crystal	symmetry	case	method	remark	result	observed
MgHg₃S₃Te	Pmn2₁	-	PET-OMat-S+D3(BJ) (machine-learned potential)	without LO-TO splitting	maximum zone-center phonon frequency (no LO-TO splitting) 348 cm^-1	-
Co₃CuAl₄	P4/mmm	-	DFT-PBEsol	-	bulk modulus 175 GPa	-
zinc telluride	P6₄22	(11-20)-plane biaxial strain: +1.2%	DD-r²SCANH	-	calculated direct band gap 1.376 eV	unstrained ZnTe (zincblende, F-43m): band gap = 2.3 eV
LiSc₂BiO₆	R3	-	r²SCAN+D3(BJ)	-	electron effective mass m* 0.79 m₀	-
KNaMgSiS₄	I222	-	DFT-r2SCAN	-	ΔE_f -1.33 eV atom⁻¹	-
B20 PtAl	P2₁3	+1.5% shear, axes [110] and [001]	DFT-PBEsol	-	lowest ω_opt(Γ) (< 0 if imaginary) 98.45 cm^-1	-
Sc2AlTl	Fm-3m	-	DFT (LDA)	-	average volume per atom 20.0 A^3/atom	-
ScTaN₂	P6₃/mmc	-	r²SCAN+SOC	-	average volume per atom 10.7 A^3/atom	-
Ba₃SrPt₂I₂	Pm	-	DFT-PBEsol	-	average volume per atom 34.2 A^3/atom	-
SrCaN4	C2	-	HSE03	-	mean density of states in a window of roughly ±0.4 eV centred on E_F 0.382 states/eV per atom	-
Sc₂Ag₃	I4/mmm	at 10 GPa	DFT-HSE06	-	mean density of states in a window of roughly ±0.2 eV centred on E_F 0.455 states/eV per atom	-
Rb₂H₂S	C2/c	-	DFT-PBEsol	without LO-TO splitting	maximum zone-center phonon frequency (no LO-TO splitting) 4005 cm^-1	-
BaSrBiF	P4/nmm	-	DFT (LDA)	-	lowest ω_opt(Γ) (< 0 if imaginary) 37.61 cm^-1	-
W₂V₂CN₃	Cmmm	-	PET-OMat-S (machine-learned potential)	-	lowest ω_opt(Γ) (< 0 if imaginary) -56.07 cm^-1	-
MnFeZn₄	P4/mmm	-	DFT (LDA)	-	mean density of states in a window of roughly ±0.2 eV centred on E_F 0.568 states/eV per atom; spin polarization near E_F -23.86 %; max. atomic spin moment m_s 2.770 μB	-
Zr₈Co₂FeNi	P422	-	DFT-r2SCAN	-	lowest ω_opt(Γ) (< 0 if imaginary) 73.26 cm^-1	-